Computed values

| Crystal | Space group | Case | Functional | Remark | Result |
|---|---|---|---|---|---|
| baddeleyite-type TiO2 | P21/c | Ge substituting for O (3-fold site), 6.25% Ge | GGA-PBEsol | doubtful: the moment doesn't fit the electron count, so bands are partly filled on this k-mesh | net spin magnetisation per cell 1.037 μB; maximum site-projected spin moment 0.131 μB |
| antiferrodistortive SrTiO3 | - | gadolinium-for-titanium substitution, 1-in-8 replacement | PBEsol+SOC | - | net spin magnetisation per cell 5.967 μB; maximum site-projected spin moment 6.502 μB; magnitude of the largest atomic orbital magnetic moment 0.089 μB |
| Ag3CuF8 | R-3m | zinc-for-copper substitution, 1-in-4 replacement | r²SCAN+rVV10 | - | net spin magnetisation per cell 3 μB; maximum site-projected spin moment 1.077 μB |
| MgMo3S4 | P-1 | scandium-for-magnesium substitution, 1-in-4 replacement | r²SCAN | - | net spin magnetisation per cell 1 μB; maximum site-projected spin moment 0.311 μB |
| LaZr2NbO8 | I-4 | neutral Nb-on-Zr antisite (4-fold site), 24-atom cell | r²SCAN | - | net spin magnetisation per cell 1 μB; maximum site-projected spin moment 0.340 μB |
| rhombohedral BaTiO3 | - | silicon-for-oxygen substitution, 1-in-21 replacement | GAM | - | net spin magnetisation per cell 1.999 μB; maximum site-projected spin moment 0.484 μB |
| Sr2Sb2O7 | Imma | N substituting for O (site 2 of 3), 1 in 28 | GGA-PBEsol | - | net spin magnetisation per cell 1 μB; maximum site-projected spin moment 0.668 μB |
| inverse Heusler Mn2CoGe | F-43m | iron-for-germanium substitution, 1-in-8 replacement | GGA-PBEsol | doubtful | net spin magnetisation per cell 27.99 μB; maximum site-projected spin moment 2.895 μB |
| Ni3Zn2O8 | C2/m | sulfur-for-oxygen substitution (next to 3 Ni), with 12.5% sulfur | r²SCAN | - | net spin magnetisation per cell 2 μB; maximum site-projected spin moment 0.704 μB |
| NbSeBr3 | P2/c | neutral native niobium interstitial, supercell size: 40 atoms | TASK | - | net spin magnetisation per cell 1.002 μB; maximum site-projected spin moment 1.240 μB |
| MgLa2TiO6 | P21/c | Si substituting for O (site 3 of 3), 1 in 24 | GGA-PBEsol | - | net spin magnetisation per cell 2 μB; maximum site-projected spin moment 0.557 μB |
| Ga2Al5N7 | R3m | carbon-for-nitrogen substitution (site 1 of 7), with 14.3% carbon | MGGAC | doubtful: the moment doesn't fit the electron count, so bands are partly filled on this k-mesh | net spin magnetisation per cell 0.804 μB; maximum site-projected spin moment 0.409 μB |
| In5GaP4As2 | P3m1 | neutral native arsenic interstitial, supercell size: 36 atoms | r²SCAN0 | doubtful | net spin magnetisation per cell 0.000 μB; maximum site-projected spin moment 0.000 μB |
| NaCaClBr2 | Cmcm | selenium-for-bromine substitution, 1-in-12 replacement | HLE17 | - | net spin magnetisation per cell 1 μB; maximum site-projected spin moment 0.567 μB |
| ordered Mg0.75Zn0.25O | Cm | lithium-for-magnesium substitution (site 1 of 3), 1-in-12 replacement | r²SCAN+D3(BJ) | - | net spin magnetisation per cell 0.999 μB; maximum site-projected spin moment 0.163 μB |
| Ba3Er2O5Cl2 | I4/mmm | neutral oxygen-site vacancy (6-fold site), supercell size: 24 atoms | r²SCAN | doubtful: the cell isn't fully relaxed | net spin magnetisation per cell 12 μB; maximum site-projected spin moment 2.923 μB |
| alpha-quartz SiO2 | P3221 | Fe substituting for Si, 1 in 9 | revTPSS | - | net spin magnetisation per cell 4 μB; maximum site-projected spin moment 3.118 μB |
| Hf2ZrS2Se4 | P-3m1 | tantalum-for-zirconium substitution, 1-in-4 replacement | rVV10 | doubtful: the moment doesn't fit the electron count, so bands are partly filled on this k-mesh | net spin magnetisation per cell 0.761 μB; maximum site-projected spin moment 0.249 μB |
| In4Ga2As3Sb3 | P3m1 | neutral antimony-site vacancy (site 2 of 3), supercell size: 36 atoms | GGA-PBEsol | doubtful | net spin magnetisation per cell 0.282 μB; maximum site-projected spin moment 0.018 μB |
| Ba2AuO2Br | R-3m | sulfur-for-bromine substitution, 1-in-4 replacement | GGA-PBEsol | - | net spin magnetisation per cell 0.998 μB; maximum site-projected spin moment 0.167 μB |
| Cu3PSe4 | Pmn21 | Co substituting for Cu (site 2 of 2), 1 in 12 | GGA-PBEsol | - | net spin magnetisation per cell 2.001 μB; maximum site-projected spin moment 1.484 μB |
| Ti3Co4Ni2Al3 | P4mm | neutral cobalt antisite on the nickel site (13-fold site), supercell size: 48 atoms | r²SCAN | doubtful | net spin magnetisation per cell 8.321 μB; maximum site-projected spin moment 1.467 μB |
| IrRh2Pt | P4/mmm | manganese-for-rhodium substitution, 1-in-16 replacement | r²SCAN+rVV10 | doubtful | net spin magnetisation per cell 1.845 μB |
| Mg3Nb2O7F | P1 | dopants close together | r²SCAN | - | net spin magnetisation per cell 2 μB; maximum site-projected spin moment 0.713 μB |
| RbTaSBr4 | C2 | neutral bromine antisite on the sulfur site, supercell size: 28 atoms | LDA | - | net spin magnetisation per cell 1 μB; maximum site-projected spin moment 0.491 μB |
| Cd7STe6 | R3m | aluminum-for-cadmium substitution (site 5 of 7), 1-in-21 replacement | r²SCAN | doubtful | net spin magnetisation per cell 0.464 μB; maximum site-projected spin moment 0.034 μB |
| MgCd5Te6 | P-4m2 | arsenic-for-tellurium substitution (site 1 of 3), 1-in-12 replacement | GGA-PBEsol | doubtful | net spin magnetisation per cell 0.407 μB; maximum site-projected spin moment 0.110 μB |
| MgHgZn2Te4 | I-4 | Ga substituting for Zn (site 1 of 2), 1 in 8 | r²SCAN | doubtful | net spin magnetisation per cell 0.250 μB; maximum site-projected spin moment 0.049 μB |
| SrIn2SnO6 | R3 | neutral In-on-Sn antisite, 40-atom cell | TM | - | net spin magnetisation per cell 1 μB; maximum site-projected spin moment 0.156 μB |
| Ag2CO3 | P21/m | Mo substituting for Ag, 1 in 12 | WC | doubtful: the moment doesn't fit the electron count, so bands are partly filled on this k-mesh | net spin magnetisation per cell 4.439 μB; maximum site-projected spin moment 3.062 μB |
| LaAlGeO5 | C2/c | neutral Al vacancy, 48-atom cell | SCAN+rVV10 | doubtful: the moment doesn't fit the electron count, so bands are partly filled on this k-mesh | net spin magnetisation per cell 2.056 μB; maximum site-projected spin moment 0.623 μB |
| Gd2Si2O7 | C2/m | neutral oxygen-site vacancy (site 3 of 3), supercell size: 33 atoms | PBEsol+SOC | doubtful | net spin magnetisation per cell 41.73 μB; maximum site-projected spin moment 6.741 μB; magnitude of the largest atomic orbital magnetic moment 0.019 μB |